Crystal, Symmetry, System, Theory, Remark, Result
Ni6Pt(11-20) surface, R-3m, slab thickness = 6.4 Å, GGA-PBEsol, -, nearest-neighbor distance averaged over all atoms 2.372 Å; distance between the top and bottom atomic planes of the slab 5.434 Å; shortest interatomic contact 2.320 Å
CuPd8(1 1 0) surface, I4/mmm, slab thickness = 11.5 Å, HISS, -, electronic density of states near the Fermi level (within about 0.2 eV) 0.733 states/eV per atom
BaMg2O3(1 0 0) surface, Immm, slab thickness = 8.9 Å, HISS, -, calculated bandgap energy 4.20 eV
Ge7S2Se2Te3, Cm, "tin substitutional on germanium (Sn_Ge) (site 6 of 7), 1 out of 28", r²SCAN, -, ΔE_sub -0.35 eV
BiMg2O6P, Cmcm, "silicon substitutional on bismuth (Si_Bi), 1 out of 4", GGA-PBEsol, -, total spin moment ms of the cell 1 Bohr magnetons; highest spin moment of any atom 0.175 Bohr magnetons
double perovskite CaMoO6Sr2, -, "lutetium substitutional on strontium (Lu_Sr), 1 out of 8", WC, doubtful, total spin moment ms of the cell 0.184 Bohr magnetons; highest spin moment of any atom 0.055 Bohr magnetons
FFeNaO4S, P-1, "selenium substitutional on oxygen (Se_O) (site 4 of 4), 1 out of 16", HSE, doubtful: it includes the strain energy of another functional's geometry, ΔE_sub 3.63 eV
C4MoNbTi6, R3m, -, HLE17, -, electronic density of states near the Fermi level (within about 0.4 eV) 0.826 states/eV per atom
B4Y, P4/mbm, "lanthanum substitutional on yttrium (La_Y), 1 out of 8", r²SCAN, -, unit cell dimension a 7.131 Å; lattice parameter c 4.041 Å; mean dopant–neighbour distance over the 18 closest atoms 2.854 Å; relative change in volume per atom 1.379 %
Mo4TaW3, Immm, -, HSE, -, electronic density of states near the Fermi level (within about 0.2 eV) 0.340 states/eV per atom
Al5Co4Ir(1 0 0) surface, Cmmm, slab thickness = 8.1 Å, r²SCAN+rVV10, -, WF 5.02 eV
HfS6TiW, P312, -, PET-OMat-S (machine-learned potential), -, shear modulus (VRH average) 55.11 GPa; Hill-averaged Young's modulus 140.6 GPa; frequency of the highest optical mode at Γ in the computed cell 411.8 cm⁻¹; ΔE_mix vs. P-31m WTi2S6 and P-31m WHf2S6 1.729 meV/atom; ν_VRH 0.276; polycrystalline P-wave velocity 5.598 km s⁻¹